First-principles data

crystal & symmetry & method & FeSi–RuSi mixing energy (Pm-3m endmembers as reference) [meV atom⁻¹] \\
\hline
FeRu$_{3}$Si$_{4}$ & Im-3m, No. 229 & RPA@r2SCAN & 34.34 \\